First-principles data

## LaScAl2(110) surface (space group No. 123), 5.0 Å thick layer
HSE06 results
density of states within about 0.2 eV of the Fermi level: 0.600 states/eV per atom

## ScRuCoP2 (space group I-4m2)
HSE06 results
density of states within about 0.2 eV of the Fermi level: 0.278 states/eV per atom

## AuAsTe4(010) surface (space group No. 12), 4.2 Å thick layer
r²SCAN+SOC results
remark: doubtful
density of states within about 0.2 eV of the Fermi level: 0.576 states/eV per atom

## Sr2InAs2 (space group No. 36)
PBEsol results
remark: doubtful
density of states within about 0.2 eV of the Fermi level: 0.336 states/eV per atom

## Fe2Ni5 (space group No. 166)
PBEsol results
density of states within about 0.2 eV of the Fermi level: 1.200 states/eV per atom
spin polarisation near the Fermi level: -61.61 %
shear modulus (Hill average): 98.23 GPa
Young's modulus (Hill average): 255.2 GPa
elastic constant C11: 363.4 GPa
elastic constant C12: 147.5 GPa

## Sc2HfIn3 (space group P4/mmm), (101) surface, 12.2 Å film
HSE06 results
density of states within about 0.2 eV of the Fermi level: 0.559 states/eV per atom

## HfAu5Zn4(110) surface (space group No. 123), 4.4 Å thick layer
r²SCAN results
density of states within about 0.2 eV of the Fermi level: 0.514 states/eV per atom

## Hf6AgSb2(10-10) surface (space group No. 189), 13.3 Å thick layer
PBEsol results
density of states within about 0.2 eV of the Fermi level: 0.938 states/eV per atom

## HfPtPd2(001) surface (space group No. 63), 9.2 Å thick layer
PBEsol results
density of states within about 0.2 eV of the Fermi level: 0.357 states/eV per atom

## GdLa2O3(10-10) surface (space group No. 164), 6.1 Å thick layer
HSEsol results
density of states within about 0.2 eV of the Fermi level: 0.288 states/eV per atom
spin polarisation near the Fermi level: -30.92 %

## Y3Cu2In3 (space group No. 189)
LDA results
density of states within about 0.2 eV of the Fermi level: 0.614 states/eV per atom

## IrNiCu2(110) surface (space group No. 99), 3.7 Å thick layer
r²SCAN results
density of states within about 0.2 eV of the Fermi level: 0.761 states/eV per atom
spin polarisation near the Fermi level: -33.98 %
largest spin moment on one atom: 0.992 μB